Calculated properties

Task: estimate the r²SCAN+rVV10 result for AgRhS2 in P63/mmc.
Answer: net magnetization 0.00 μB/atom

Q: What does DFT (r2SCAN) give for HfGeSi in Cmcm, orthorhombic?
A: The E_f is -0.52 eV/atom.

Task: estimate the r²SCAN+rVV10 result for gamma-silver monoiodide.
Answer: net magnetization 0.00 μB/atom

Q: What does r²SCAN+U give for MoO2 in I4/m?
A: The shear modulus is 32 GPa and the Young's modulus is 89 GPa.

Task: estimate the DFT (PBEsol) result for Zr7C6 in R-3, rhombohedral.
Answer: density 6.59 g/cc, energy above the lowest-energy combination of other phases -10 meV per atom and DOS(EF) 0.18 per eV per atom

Q: What does DFT (r2SCAN) give for UNiSi2 in Cmcm?
A: The net magnetization is 0.00 μB/atom.
Experimentally, it has a saturation moment per atom of 0.28 μB (CeNiSi2 type).

Task: estimate the hybrid DFT (HSE06) result for PrRbF4 in Pnma, orthorhombic (remark: 4f levels left out).
Answer: calculated E_gap 9.23 eV

Task: estimate the DFT (r2SCAN) result for Ca6Nb10C15 in Im-3m.
Answer: density 5.69 g/cc, energy above the lowest-energy combination of other phases 261 meV per atom, atomization energy per atom 6.42 eV/atom and DOS(EF) 0.21 per eV per atom

Q: What does hybrid DFT (HSE06) give for Zn3Li6N4 in P3m1, trigonal?
A: The calculated E_gap is 1.46 eV.

Q: What does DFT (r2SCAN) give for La2Al9 in Cmcm?
A: The E_f is -0.33 eV/atom.

Task: estimate the DFT (r2SCAN) result for Ta3Ag2S6 in P6_3/mmc, hexagonal.
Answer: E_f -0.98 eV/atom

Task: estimate the DFT (r2SCAN) result for strontium hexagallate (SrGa12O19) in P6_3mc, hexagonal.
Answer: bulk modulus 189 GPa

Task: estimate the r²SCAN+U result for MoSi2O7 in Cccm, orthorhombic.
Answer: density 2.72 g/cc and energy above the lowest-energy combination of other phases 45 meV per atom

Task: estimate the DFT (r2SCAN) result for CoLi2N in C2/m, monoclinic.
Answer: shear modulus 34 GPa and Young's modulus 87 GPa

Q: What does DFT (r2SCAN) give for Zn2NH2F3 in Cmcm, orthorhombic?
A: The net magnetization is 0.00 μB/atom.

Task: estimate the hybrid DFT (HSE06) result for Ge3SiO8 in Cmmm, orthorhombic.
Answer: calculated minimum direct energy gap 4.44 eV